| crystal | symmetry | system | functional | remark | principal ¹¹⁵In hyperfine coupling constant of smallest magnitude [MHz] | intermediate-magnitude principal value of the ¹¹⁵In hyperfine tensor [MHz] | principal ¹¹⁵In hyperfine coupling constant of largest magnitude [MHz] |
|---|---|---|---|---|---|---|---|
| bixbyite In2O3 | Ia-3 | Mo on In's site next to interstitial O, charge 0, spin 1/2, on the In site with 6 O at a mean 2.19 Å, about C1 symmetry, nucleus: In with 6 O at 2.13 to 2.24 Å, 3.42 Å from the atom with the most spin | HSE06 hybrid DFT | the isotropic part lacks core polarization | 173 | 173 | 182 |